Simulation summary

According to ωB97M-V//r²SCAN+rVV10, NiCp2 adsorbed on bare Ge(100), with buckled dimers (p(2×2)) (coverage 0.78 per nm², intact) (remark: the same calculation in r2SCAN+rVV10 missed its lab check; partly dissociated, with a bond stretched by over 18%) has an adsorption energy (negative if bound) of -1.52 eV. According to optB88-vdW//rev-vdW-DF2, O₃(ad) on a Rh(111) slab preloaded with 1.3 acac ligands per nm² (1.57 nm² cell, acac: acetylacetonate) (remark: the same calculation in rev-vdW-DF2 missed its lab check on clean surfaces; an adsorbed state may be short-lived; only a state on top of the layer, and a chemisorbed one may have been missed; it may split as it lands) has an adsorption energy (negative if bound) of -0.62 eV. At the rev-vdW-DF2//r²SCAN+rVV10 level, SiH(NMe2)3 adsorbed on α-cristobalite SiO2(101) with 4.9 single silanols per nm² (coverage 0.61 per nm², intact) (remark: the same calculation in r2SCAN+rVV10 missed its lab check) shows an adsorption energy (negative if bound) of -0.86 eV. At the RPA@PBEsol//r²SCAN+rVV10 level, TiCl₄ on aminated monoclinic-phase HfO₂(001), 3.8 μ₂-NH₂ and 3.8 μ₂-OH per nm² (adsorbed without dissociation, 0.95/nm²) (remark: not checked against measurements; the surface is metastable, as it has a lower form) shows an adsorption energy (negative if bound) of -1.64 eV. According to RPA@PBEsol//r²SCAN+rVV10, SiMe3(NMe2) adsorbed on bare TiN(100) (adsorbed without dissociation, 0.86/nm²) (remark: not checked against measurements) has an adsorption energy (negative if bound) of -0.91 eV. At the optB88-vdW//rev-vdW-DF2 level, Ru(C6H6)(chd) adsorbed on Ru(0001) (chd: 1,3-cyclohexadiene) (remark: the same calculation in rev-vdW-DF2 missed its lab check) shows an adsorption energy (negative if bound) of -1.65 eV and a formation energy (against Ru(s), CH4(g) and H2(g)) of 12.08 eV. At the HSE06-D3//r²SCAN+rVV10 level, Hf(OtBu)4 adsorbed on 4H-SiC(0001), with one OH on each top Si atom (adsorbed without dissociation, 0.56/nm²) (remark: not checked against measurements; an idealized termination) shows an adsorption energy (negative if bound) of -0.88 eV. At the RPBE//rev-vdW-DF2 level, SiH3I adsorbed on Si-terminated C49-TiSi2(021) (axes a < c < b) (remark: the same calculation in rev-vdW-DF2 missed its lab check; some starts fell apart, so it may be short-lived) shows an adsorption energy (negative if bound) of 0.36 eV and a formation energy (against SiH4(g), HI(g) and H2(g)) of -0.25 eV. According to r²SCAN+rVV10, AlMe3 adsorbed on bare NiO(100) (adsorbed without dissociation, 0.73/nm²) (remark: not checked against measurements; no Hubbard U; counts from the monomer, though the vapour can be largely dimers) has an adsorption energy (negative if bound) of -2.37 eV. At the HSE06-D3//r²SCAN+rVV10 level, BCl₃ adsorbate on a substrate-free WS₂ monolayer (adsorbed without dissociation, 0.72/nm²) (remark: not checked against measurements) shows an adsorption energy (negative if bound) of -0.56 eV. At the CCSD(T)-corrected RPA+rSE//r²SCAN+rVV10 level, HCl adsorbed on β-Si3N4(0001) with 6.0 Cl and 6.0 NH per nm² (coverage 0.67 per nm², intact) (remark: not checked against measurements) shows an adsorption energy (negative if bound) of -0.15 eV. According to ωB97M-V//r²SCAN+rVV10, CF₃CH₂OH adsorbed on the hydroxylated α-Al₂O₃ (0001) surface (15.3 bridging OH nm⁻²) (adsorbed without dissociation, 0.73/nm²) (remark: not checked against measurements) has an adsorption energy (negative if bound) of -0.86 eV. At the rev-vdW-DF2 level, Cl atom adsorbed on Mo(321) at a Si precoverage of 16.2 nm⁻² (in-plane cell area 1.11 nm²) (remark: this method missed its lab check on clean surfaces; the surface itself rearranges) shows an adsorption energy (negative if bound) of -3.50 eV and a change in adsorption energy from the clean surface (positive if weaker) of 1.20 eV. At the r²SCAN+rVV10//rev-vdW-DF2 level, adsorbed TiCl₃ on Al-terminated Al₃Ti(110) (remark: the same calculation in rev-vdW-DF2 missed its lab check; may include the slab's own magnetism) shows an adsorption energy (negative if bound) of -2.69 eV and a formation energy (against Ti(s), HCl(g) and H2(g)) of -5.73 eV. At the CCSD(T)-corrected RPA+rSE//r²SCAN+rVV10 level, HF adsorbed on Si(111), with one Cl on each top Si atom (coverage 0.87 per nm², intact) (remark: not checked against measurements) shows an adsorption energy (negative if bound) of -0.12 eV. According to ωB97M-V//r²SCAN+rVV10, SiH₂Cl₂ adsorbed on bare rutile-phase TiO₂(110) (adsorbed without dissociation, 0.87/nm²) (remark: not checked against measurements; depends on the slab's thickness; at best metastable, as a reacted form is lower in r2SCAN+rVV10) has an adsorption energy (negative if bound) of -0.90 eV. According to vdW-DF2, atomic H adsorbed on bare Al(111) (coverage 0.91 per nm²) (remark: the same calculation in r2SCAN+rVV10 missed its lab check) has an adsorption energy (negative if bound) of -2.12 eV and an adsorption energy (against half a free H2 molecule) of 0.32 eV. At the r²SCAN+rVV10 level, (3-aminopropyl)triethoxysilane adsorbed on bare RuO2(110) (adsorbed without dissociation, 0.85/nm²) (remark: this method missed its lab check; the slab's magnetism is unchecked; the slab's magnetism is probably much exaggerated; at best metastable, as a reacted form is lower in r2SCAN+rVV10) shows an adsorption energy (negative if bound) of -4.02 eV. According to ωB97M-V//r²SCAN+rVV10, PH₃/hydroxylated wz-ZnO(0001) with a bridging OH coverage of 5.6 nm⁻² (adsorbed without dissociation, 0.92/nm²) (remark: not checked against measurements; the slab has an unscreened polarization field; a bond of the surface opens) has an adsorption energy (negative if bound) of -0.41 eV. At the r²SCAN+rVV10 level, SiH₃(NiPr₂) adsorbate on a substrate-free WSe₂ monolayer (adsorbed without dissociation, 0.66/nm²) (remark: not checked against measurements) shows an adsorption energy (negative if bound) of -0.53 eV. According to rev-vdW-DF2//r²SCAN+rVV10, octafluorocyclobutane adsorbed on Si0.5Ge0.5(100)-(2×1), with one H on each dimer atom (adsorbed without dissociation, 0.82/nm²) (remark: not checked against measurements; one random arrangement of the alloy) has an adsorption energy (negative if bound) of -0.24 eV. According to RPBE//rev-vdW-DF2, AlH₃ on the (0001) surface of cobalt (remark: the same calculation in rev-vdW-DF2 missed its lab check; some starts fell apart, so it may be short-lived) has an adsorption energy (negative if bound) of -1.61 eV and a formation energy (against Al(s) and H2(g)) of -0.32 eV. According to r²SCAN+rVV10, InMe3 adsorbed on bare cubic TaN(100), distorted (adsorbed without dissociation, 0.65/nm²) (remark: this method missed its lab check; the thin slab distorts; the surface is metastable, as it has a lower form; at best metastable, as a reacted form is lower in r2SCAN+rVV10) has an adsorption energy (negative if bound) of -1.67 eV. According to rev-vdW-DF2, MoO₂I(ads) on hex. MoSi₂(10-11) (Si-term.) (remark: this method missed its lab check) has an adsorption energy (negative if bound) of -4.93 eV and a formation energy (against Mo(s), HI(g), H2O(g) and H2(g)) of -3.18 eV. At the rev-vdW-DF2 level, surface-bound I2 on IrSi (011) in the b < a < c axis setting, Si-terminated (remark: this method missed its lab check; some starts fell apart, so it may be short-lived) shows an adsorption energy (negative if bound) of -1.13 eV and a formation energy (against HI(g) and H2(g)) of -1.12 eV. According to rev-vdW-DF2, SiCl₃F(ads) on Si-terminated WSi₂(112), tetragonal phase (remark: this method missed its lab check) has an adsorption energy (negative if bound) of -0.40 eV and a formation energy (against HF(g), SiH4(g), HCl(g) and H2(g)) of -4.03 eV. According to RPBE//rev-vdW-DF2, adsorbed SiO on Si-terminated TaSi₂(10-12) (remark: the same calculation in rev-vdW-DF2 missed its lab check) has an adsorption energy (negative if bound) of -2.04 eV and a formation energy (against H2O(g), SiH4(g) and H2(g)) of -0.69 eV. According to rev-vdW-DF2, SiF₄ on Ir(111) bearing a (2×2) quarter layer of O at fcc sites (adsorbed without dissociation, 0.98/nm²) (remark: not checked against measurements) has an adsorption energy (negative if bound) of -0.25 eV. At the r²SCAN+rVV10 level, HfCp2Cl2 adsorbed on amorphous Si2N2O with 1.7 NH2, 3.4 OH and 3.4 NH per nm² (coverage 0.85 per nm², intact) (remark: not checked against measurements; one small patch, and a learned potential made the glass; the surface is metastable, as it has a lower form) shows an adsorption energy (negative if bound) of -0.96 eV. According to r²SCAN+rVV10, HCl adsorbed at the bare (010) face of β-Ga₂O₃ (adsorbed without dissociation, 0.73/nm²) (remark: not checked against measurements; the surface is metastable, as it has a lower form; at best metastable, as a reacted form is lower in r2SCAN+rVV10) has an adsorption energy (negative if bound) of -0.39 eV. At the optB88-vdW//rev-vdW-DF2 level, adsorbed NO on Si-terminated Mo₅Si₃(110) (remark: the same calculation in rev-vdW-DF2 missed its lab check) shows an adsorption energy (negative if bound) of -2.83 eV and a formation energy (against NH3(g), H2O(g) and H2(g)) of 1.27 eV. At the RPBE-D3//r²SCAN+rVV10 level, atomic H adsorbed on GaN(10-10), with one NH2 on each top Ga and one H on each top N (areal density of adsorbates: 1.01 nm⁻²) (remark: not checked against measurements; a self-trapped state could be lower; the gap nearly closes, so it's sensitive to the cell and method) shows an adsorption energy (negative if bound) of -1.30 eV and an adsorption energy (against half a free H2 molecule) of 0.99 eV.